Calculated properties

[r²SCAN+D3(BJ)] rock-salt GaAs (remark: doubtful): density of states within about 0.4 eV of the Fermi level = 0.455 states/eV per atom
[PBEsol] rhombohedral Zr3CN (#161), S incorporated on the C sublattice (SC), 1-in-6 replacement: density of states within about 0.4 eV of the Fermi level = 0.572 states/eV per atom
[PBEsol] Hf2TiC3 (P-3m1), neutral N interstitial, 24-atom cell: density of states within about 0.4 eV of the Fermi level = 0.203 states/eV per atom
[PBE] tetragonal Ge5Sn (#119), In incorporated on the Sn sublattice (InSn), 1-in-5 replacement: density of states within about 0.4 eV of the Fermi level = 0.144 states/eV per atom